TlMgScI2Br4 (C2) | PET-OMAD-S+D3(BJ) (machine-learned potential) | formation enthalpy: -1.56 eV per atom
orthorhombic Ga3AlAsSb3 (Pmm2, orthorhombic) | DFT-LDA | formation enthalpy: -0.17 eV per atom
rhombohedral CdAl4As4S (R3m, rhombohedral) | DFT-LDA (remark: doubtful: it includes the strain energy of another functional's geometry) | formation enthalpy: -0.52 eV per atom
hexagonal SrNi2In3 (P6/mmm, hexagonal) | HSE06 hybrid DFT (remark: doubtful: it includes the strain energy of another functional's geometry) | formation enthalpy: -0.27 eV per atom
trigonal RbCaSbCl6 (P312, trigonal) | DFT (PBEsol) | formation enthalpy: -1.71 eV per atom
RuAl (P4/mmm) | HSE06 hybrid DFT (remark: doubtful: it includes the strain energy of another functional's geometry) | formation enthalpy: -0.81 eV per atom [experiment: RuAl (Pm-3m): formation enthalpy = -120 kJ/mol]
cubic Cs2NaRhCl6 (Fm-3m, cubic) | revTPSS (remark: doubtful: it includes the strain energy of another functional's geometry) | formation enthalpy: -1.48 eV per atom
cubic CuSn2 (Fm-3m, cubic) | MS2 | formation enthalpy: -0.03 eV per atom
orthorhombic Ag2GeSiS4 (Fmm2, orthorhombic) | DFT (PBEsol) | formation enthalpy: -0.34 eV per atom
monoclinic KAgZn3S3O (Cm, monoclinic) | DFT (PBEsol) | formation enthalpy: -0.79 eV per atom
tetragonal TaRhAu2 (P4/mmm, tetragonal) | SCAN (remark: doubtful: it includes the strain energy of another functional's geometry) | formation enthalpy: -0.05 eV per atom
trigonal Ti5TaAl2C4 (P3m1, trigonal) | r2SCAN meta-GGA | formation enthalpy: -0.90 eV per atom